At the HSE06//r2SCAN+rVV10 level, the removal of one surface atom as SiF4(g) on F-exchanged Si(110):H (one H per top Si atom) with 4.8 H per nm² converted to F (cell area 1.25 nm²) (remark: not checked against measurements; an upper bound) shows a removal energy (at the easiest site found, with any ligands taken from the surface) of 4.10 eV.

According to ωB97X-D3(BJ), gaseous LuCl⁺ (doublet, cation of: lutetium monochloride) has a Lu-Cl distance of 2.274 Å.

At the r²SCAN level, an In atom (bonded to 5 O; 2.71 Å from the defect) at interstitial H (charge +1; as a hydroxyl; nearest metals In at 2.5 Å, Zn at 2.5 Å, In at 2.7 Å, In at 2.7 Å and Zn at 2.7 Å) in amorphous In-Ga-Zn oxide (In:Ga:Zn = 1:1:2) (remark: not checked against measurements; a learned potential made the glass; without the cell's charged background, about 0.2 eV higher per unit of positive charge; with the core hole its sign may differ) shows an initial-state In 1s binding-energy shift (relative to its element's mean in the defect-free film) of 0.04 eV and an initial-state In 1s binding-energy shift (relative to the same atom without the defect) of 0.38 eV.

At the LAK level, N_O in the Ti3AlC(001)/a-HfO2/Ti3AlC(001) stack (d = 1.6 Å from the electrode's outermost plane, interface 1, 1 Al + 2 Hf coordination, 7.2×10¹³ cm^-2) (remark: one site in one model) shows a number of Bader electrons that the electrode gains from the defect of -0.41 and a Bader charge of the N atom of -2.00 e.

According to r2SCAN (VASP), Hf substituting for Si at the (0001) triple Shockley-type stacking fault, (5,3) in Zhdanov notation, in SiC in No. 186 (4H stacking, Zhdanov indices ordered towards the Si face, total charge 0 e) has a relaxation volume (far from the fault) of 10.1 Å³.

At the GGA-PBEsol level, CuLuSi in No. 194 (cell and coordinates from the r²SCAN meta-GGA) shows a ballistic conductance per area (across the (0001) plane) of 0.291 ×10¹⁵ S/m², a ballistic conductance per area (across the (10-10) plane) of 0.389 ×10¹⁵ S/m², a ballistic conductance per area (across the (11-20) plane) of 0.398 ×10¹⁵ S/m² and a ballistic conductance per area (across the (10-11) plane) of 0.382 ×10¹⁵ S/m².

At the rev-vdW-DF2 on r2SCAN+rVV10 geometries level, the reaction Si-O + HF → Si-F + H-O of one molecule with one Si-O bond in organosilicate glass (SiCOH) with two methyl groups to three Si (modelled as Si27C18O45H54) (at one 1.63 Å bond picked as typical, with the attacked Si bonded to 3 O and 1 C, and the leaving O to 2 Si at an angle of 148° to the bond) (remark: not checked against measurements; the glass is a bond-switching model) shows an energy of the molecule beside the bond before it reacts (relative to the free gas and the empty glass) of 0.38 eV.

According to r²SCAN, B on Al's site in InAl7N8 in Cm (an ordered alloy, on the 4b site with 4 N neighbours at a mean 1.89 Å) has a unpaired electrons (charge +1) of 1, a unpaired electrons (charge 0) of 0.0 and a local moment on the B atom (charge +1, in its PAW sphere) of -0.01 μB.

According to r2SCAN+rVV10, an isolated slab with 2 metal-atom layers built from bulk P42/nmc ZrO2 in the (101) orientation (indexed with a = 3.6 Å, b = 3.6 Å, c = 5.2 Å, coverage of 4 H2O per 45 Å² on each surface) (remark: not checked against measurements) has a surface stress along the cell's 7.19 Å edge (positive if tensile) of -1.01 N/m, a surface stress perpendicular to the cell's 7.19 Å edge (positive if tensile) of 1.18 N/m and a magnitude of the shear surface stress along the cell's 7.19 Å edge of 0.00 N/m.

According to PW6B95-D3(BJ)//ωB97X-D3(BJ), RhCl(CO)2 + SiH4 → RhH(SiH3)Cl(CO)2 (gas phase, oxidative addition) (remark: the same calculation in ωB97M-V missed its lab check on transition metals' reaction enthalpies) has a reaction enthalpy at 298 K of -72.6 kJ/mol.

According to r2SCAN ΔSCF on r2SCAN+rVV10 geometries, an F atom (in F4S, which has no bond to the surface; bonded to S; F-S 1.69 Å; one of 2 alike) of reacted SF6 (split into F4S (with no bond to the surface) and 2 × F (on Si)) on Si0.5Ge0.5(100)-(2×1), with one H on each dimer atom (coverage 0.82 per nm²) (remark: its lab check passed, but had no case like this; one random arrangement of the alloy; other products may be lower; less sure, as electrons probably drifted into a level that the hole pulls down) has a core-level F 1s binding energy (from the vacuum level of the adsorbate-free surface, calibrated to one measured line) of 690.61 eV.

At the HSE level, a copper substitutional on titanium in anatase TiO2 (remark: this charge state isn't settled) shows a distance from the Cu atom to its nearest neighbour, O (charge -1) of 1.96 Å, a displacement of the Cu atom from the lattice site (charge -1) of 0.00 Å, a distance from the Cu atom to its nearest neighbour, O (charge -2) of 1.97 Å and a displacement of the Cu atom from the lattice site (charge -2) of 0.01 Å.

According to HSE, interstitial H in amorphous In-Zn-O with an In/Zn atomic ratio of 1/1 (averaged over 6 sites with In1Zn1 surroundings) (remark: a learned potential made the glass; not checked against measurements; in r2SCAN it would probably ionise first at some sites; a larger cell would probably lower r2SCAN's barrier at some sites) has a lowest single-hop barrier (charge -1, H moves among the metals) of 1.01 eV.

According to rev-vdW-DF2, the band of the Mo-N stretch of NH2 bonded to Mo (mixed with the wag of NH2 bonded to Mo; one mode per cell) at the reacting site after the step O-MoCl4* + NH3 → O-MoCl3(NH2)* + HCl (earlier: MoCl5 binds at O-H and loses Cl as HCl) on α-cristobalite SiO2(101) with 4.9 single silanols per nm² (1.6 nm² cell) (remark: not checked against measurements; the product may have lower forms) has an infrared intensity (per cell, field normal to the surface) of 17 km/mol.

At the HSE06 (relaxed in HSE06) level, oxygen vacancy in amorphous In–Ga–Zn–O (In:Ga:Zn = 2:1:3) (E_F at CBM, ½O2 as reference state, 162-atom structure no. 1) (remark: a learned potential made the glass; not checked against measurements) shows a formation energy at the most stable site (charge +2) of 1.00 eV and a formation energy at the most stable site (charge 0) of 2.26 eV.

According to HISS, F at an interstitial site in amorphous In-Ga-Zn oxide (In:Ga:Zn = 1:2:1 at. ratio) (fluoride site at q = -1, bond lengths F–Zn 1.98 and 2.10 Å, F–Ga 1.99 Å, E_F at the CBM, referenced to ½F2) (remark: a learned potential made the glass; not checked against measurements; one site in one model) has a formation energy (charge -1) of -3.94 eV.

At the RPBE ΔSCF on r2SCAN+rVV10 geometries level, a Si atom (in C6H14NSi; bonded to N, and to 3 Ir of the surface) of reacted SiH3(NiPr2) (split into C6H14NSi (on Ir) and 3 × H (on Ir)) on bare Ir(111) (coverage 0.98 per nm²) (remark: its lab check passed, but had no case like this; other products may be lower) shows a core-level Si 2p3/2 binding energy (from the Fermi level, calibrated to one measured line) of 99.75 eV.

According to ωB97M-V//r2SCAN+rVV10, the reaction O-H* + Ru(EtCp)2 → O-Ru(EtCp)* + EtCpH (Ru(EtCp)2 = bis(ethylcyclopentadienyl)ruthenium) at a full inhibitor layer of (dimethylamino)trimethylsilane (bound by SiMe3(NMe2) + H* → SiC3H9* + C2H7N; 3.9 per nm²) on amorphous Ta2O5 with 4.7 OH per nm² (1.27 nm² cell) (remark: not checked against measurements; from a constrained structure, not a true saddle; one patch of a glass that a learned potential made; the slab has a lower form) has a transition-state energy (relative to the separated reactants) of 5.99 eV and a shift of the transition-state energy by the inhibitor (inhibited less uninhibited surface, each at its best site) of 5.75 eV.

According to a mean-field microkinetic model on rev-vdW-DF2 (worse than guessing on published processes), thermal ALD of NbSi2 on Si-terminated NbSi2(10-12) from NbCp(CO)4, then SiH2Cl2 (doses: 10 Pa for 2 s then 100 Pa for 10 s, with 5 s purges) (remark: this model missed its lab check; the model has no sink for the precursor's carbon, so any that stays limits growth; saturation is unsure, as dense layers rebuild the surface; no growth of NbSi2, with solid SiC favoured; that may be false, as this functional puts deposition too far uphill) has a net Nb growth per cycle (100 °C) of 0.00 atoms/nm², a net Si growth per cycle (100 °C) of 0.00 atoms/nm², a net Nb growth per cycle (200 °C) of 0.00 atoms/nm², a net Si growth per cycle (200 °C) of 0.00 atoms/nm², a net Nb growth per cycle (300 °C) of -0.035 atoms/nm² and a net Si growth per cycle (300 °C) of -0.070 atoms/nm².

At the optB88-vdW on rev-vdW-DF2 geometries level, an ordered monolayer of the thiol C10H5F17S (R-SH → RS* + H*, R = 1H,1H,2H,2H-perfluorodecyl, H* on a surface anion) on adsorbate-free Cu2O(111) (areal density 2.15 nm⁻², 2-molecule supercell) (remark: not checked against measurements; a non-stoichiometric surface may be more stable; includes a rearrangement of the surface) shows a reaction energy per molecule (from the uncoated surface and the gas, negative if favourable) of -3.08 eV.

At the r2SCAN-D4//ωB97X-D3(BJ) level, the Mg(OH)⁺ + OH⁻ channel in the electron-impact ion-pair dissociation of gas-phase Mg(OH)2 (remark: not checked against measurements) shows a thermochemical threshold energy at 0 K of 10.33 eV.

At the scalar-relativistic CCSD(T) level, an isolated pair of neutral Lu and Bi atoms (lowest electronic state found, head-on collision, by centre-of-mass energy) (remark: not checked against measurements; lacks spin-orbit coupling, which matters here) shows a distance of closest approach (at 1 eV) of 2.153 Å, a distance of closest approach (at 3 eV) of 2.050 Å, a distance of closest approach (at 10 eV) of 1.846 Å, a distance of closest approach (at 30 eV) of 1.593 Å and a distance of closest approach (at 100 eV) of 1.295 Å.

At the ωB97M-V/SMD//B3LYP-D4 level, the third intermediate in the aqueous cleavage of the Si-N bond of SiF3-NHSiH3 (a cluster model of silicon nitride) by HF2⁻ (3 further explicit waters, etchant at 1 mol/L, associative path; at this point: adduct) shows a Si-N Wiberg bond order (bond to the leaving group) of 0.44, an intrinsic atomic orbital charge on the central Si of 1.98 e, an intrinsic atomic orbital charge on the leaving N of -0.95 e and a Si-O Wiberg bond order (new bond) of 0.45.

At the harmonic transition-state theory on RPBE//rev-vdW-DF2 level, the reaction MoCl4* + Si* → MoCl3* + SiCl* on Si-terminated tetragonal MoSi2(112) (remark: the surface itself rearranges) shows a log10 of the forward rate constant in s⁻¹ (200 °C, per site at unit coverages) of 3.2, a log10 of the forward rate constant in s⁻¹ (300 °C, per site at unit coverages) of 4.7, a log10 of the forward rate constant in s⁻¹ (400 °C, per site at unit coverages) of 5.8 and a log10 of the backward rate constant in s⁻¹ (300 °C, per site at unit coverages) of -9.5.

At the B3LYP-D4/C-PCM level, the hydrolysis of the Si–F bond of Si(OH)F2-F in water (associative mechanism, in pure water, 3 extra water molecules treated explicitly) (remark: this method missed its lab check) shows a Gibbs energy rise at 25 °C (between the two points that set ωB97M-V's barrier) of 17.7 kJ/mol.

At the GGA-PBEsol level, the polar Pca2₁ phase of ZrO2 with 6.25 cat.% Ti ((111) growth plane, -2% biaxial strain, disorder represented by a single quasi-random Zr30Ti2O64 supercell) (remark: not checked against measurements) shows a calculated band gap (counting any defect levels) of 3.08 eV.

According to HSE, a vacancy of Si next to interstitial H in Si2N2O in Cmc21 (charge -2, spin 1/2, about C1 symmetry, nucleus: N with 3 Si at 1.72 to 1.75 Å, 2.65 Å from the atom with the most spin) has an isotropic ¹⁴N hyperfine coupling a of 8.96 MHz, an axial ¹⁴N hyperfine coupling b (A∥ = a + 2b) of 4.52 MHz, a quadrupole coupling eQVzz/h of ¹⁴N of -1.90 MHz, a field-gradient asymmetry η of 0.09, a net spin on the atom (in its Voronoi cell) of 0.078 electrons and a net s spin on the atom (in its PAW sphere) of 0.004 electrons.

According to RPBE on rescaled r2SCAN geometries, interstitial P in Cu in Fm-3m (most stable site, P taken from P2 gas) (remark: not checked against measurements) has a solution energy (without zero-point energy) of 1.46 eV and a solution energy (with zero-point energy from r2SCAN) of 1.50 eV.

According to ωB97M-V//ωB97X-D3(BJ), gaseous TaCl3(OtBu) (name: (tert-butoxo)trichlorotantalum) (remark: spin-contaminated) has a Ta 5d share of the extra electron's orbital in the relaxed anion of 71 %, a Ta 6s share of the extra electron's orbital in the relaxed anion of 26 % and a root-mean-square radius of the extra electron's orbital in the relaxed anion of 1.6 Å.

According to RPBE on r2SCAN geometries, the midpoint of the slip by 1/2[1-11] on (110) in W in Im-3m (in a short supercell) (remark: not checked against measurements) has a generalized stacking fault energy of 1709 mJ/m².

According to RPBE, Ag on Co's site at the prismatic ⟨a⟩ edge dislocation in Co in P63/mmc (Burgers vector 1/3⟨11-20⟩, line along [0001], glide plane (1-100), one defect per 8.2 Å of line) (remark: the same calculation in r2SCAN missed its lab check in other metals) has a binding energy to the dislocation (positive if they attract) of 1.23 eV.

At the PBEsol on rescaled r2SCAN geometries level, nitrogen at an interstitial site in Mo in No. 229 (most favorable site, N 6-fold coordinated to Mo, μ_N referenced to NH3 consumed and H2 formed) (remark: the same calculation in r2SCAN missed its lab check on heats of solution) shows a solution energy (without zero-point energy) of 1.52 eV and a solution energy (with zero-point energy from r2SCAN) of 1.11 eV.